First-principles data

As2Se3 (C2); r²SCAN+rVV10; ρ: 4.82 g/cc; energy relative to the most stable decomposition products: 12 meV per atom; cohesive energy (E_coh): 2.97 eV/atom; vs experiment: As2Se3 (amorphous): density 4.6 g/cm³; As2Se3 (phase not stated): cohesive energy 2.93 eV per atom (heats of formation)
K2MgTe4 (I-42d); r²SCAN+rVV10; ρ: 3.68 g/cc; energy relative to the most stable decomposition products: 67 meV per atom; cohesive energy (E_coh): 2.80 eV/atom